When a tellurium dopant on an oxygen site in m-zirconia (charge -1, spin 1/2, on the O site with 3 Zr at a mean 2.09 Å, about C1 symmetry, nucleus: Zr with 7 O at 2.04 to 2.39 Å and 1 Te at 3.41 Å, 4.12 Å from the atom with the most spin) is calculated with HSE06 (remark: hardly checked against measurements for such a metal; the orbital term is left out, and may be large; the isotropic part lacks core polarization), the axial hyperfine parameter b of ⁹¹Zr (defined by A∥ = a + 2b) is 0.79 MHz.